Simulation summary

According to DFT (LDA), CaSnZnO3 (P4mm) has a ΔH_f of -2.06 eV/atom. According to PET-MAD-S 1.6 (machine-learned potential), Sc2InGaSe6 (P-3m1) has a ΔH_f of -1.03 eV/atom. According to PET-OMAD-S+D3(BJ) (machine-learned potential), TiSn3S5Se3 (P3m1) has a ΔH_f of -0.68 eV/atom. According to PBE+D3(BJ), Mo4S3Se3Te2 (Pm) has a ΔH_f of -0.68 eV/atom. According to rev-vdW-DF2, GaB3N2As2 (Pmm2) has a ΔH_f of 0.14 eV/atom. According to optB88-vdW, SnZrS2Te2 (P-6m2) has a ΔH_f of -0.55 eV/atom. According to MACE-MPA-0 (machine-learned potential), In2Ga2PAs3 (R3m) has a ΔH_f of -0.26 eV/atom. According to DFT-r2SCAN, Sr2GaTaO6 (strontium gallium tantalate) (P4/mbm) (remark: doubtful: it includes the strain energy of another functional's geometry) has a ΔH_f of -3.05 eV/atom. According to rVV10, TaNbCN (Cm) (remark: doubtful: it includes the strain energy of another functional's geometry) has a ΔH_f of -0.69 eV/atom. At the DFT-r2SCAN level, CoNiGeSi (Pm) shows a ΔH_f of -0.31 eV/atom. At the PET-OMat-S (machine-learned potential) level, Ga2Pb (Fd-3m) shows a ΔH_f of 0.05 eV/atom. At the DFT (LDA) level, WSnTe4 (P3m1) (remark: doubtful: it includes the strain energy of another functional's geometry) shows a ΔH_f of 0.13 eV/atom.